DFT results

When wurtzite-structure Al0.75Sc0.25N containing 8.33 at.% calcium and 8.33 at.% hafnium relative to total cations (stress-free, one quasi-random Al28Sc12Hf4Ca4N48 cell, uniform polarization reversal through the layered hexagonal structure) is calculated with DFT-PBEsol (remark: not checked against measurements), the ferroelectric switching energy barrier is 49.2 meV per formula unit, the energy difference between the reversed and initial states at fixed dopant positions is 9.1 meV per formula unit and the ferroelectric polarization P_s along c, half of the total reversal 2P_s is 99.0 μC/cm².
We ran DD-PBE0 on HSE06 geometries on the V_O–Al_Hf center in o-HfO2 in Pca21, No. 29 (charge 0, spin 1/2, on the O site with 4 Hf at a mean 2.18 Å, about C1 symmetry, nucleus: O with 3 Hf at 2.04 to 2.15 Å, 5.09 Å from the atom with the most spin) (remark: the electron may be partly the host's own) and found that its ¹⁷O hyperfine coupling (A_xx + A_yy + A_zz)/3 is -9.86 MHz, its anisotropic ¹⁷O hyperfine coupling constant b (A∥ = a + 2b) is -1.77 MHz, its quadrupolar coupling constant χ of oxygen-17 is 2.06 MHz and its N↑ − N↓ in the atom's Voronoi cell is 0.012 electrons.
When the V_P–Sn_In center in InP (charge +1, spin 1/2, about Cs symmetry, nucleus: P with 3 In at 2.57 Å and 1 Sn at 2.61 Å, 4.83 Å from the atom with the most spin) is calculated with r2SCAN on HSE06 geometries (remark: this charge is never the stable one; the isotropic part lacks core polarization), the ³¹P Fermi contact hyperfine constant is 75.1 MHz and the b(³¹P) (A∥ = a + 2b) is 8.53 MHz.
We ran DFT-r2SCAN on an O atom (bonded to 3 In and 1 Ga; 3.76 Å from the defect) at an O vacancy holding one H (charge -1; as H on metal; the missing O was bonded to 2 In and 1 Ga; nearest metals Ga at 1.9 Å, In at 2.1 Å, In at 2.3 Å, In at 3.2 Å and Ga at 3.3 Å) in amorphous In-Ga oxide (In:Ga = 2:1) (remark: not checked against measurements; a learned potential made the glass; metals trap two of the electrons, and in HSE06 such forms are almost never as stable as charge +1; without the cell's charged background, about 0.2 eV higher per unit of positive charge; with the core hole its sign may differ) and found that its initial-state O 1s core-level shift (CLS) from the mean O binding energy in the defect-free film is -0.12 eV and its initial-state O 1s core-level shift (CLS) from the same atom's binding energy in the pristine structure is -0.45 eV.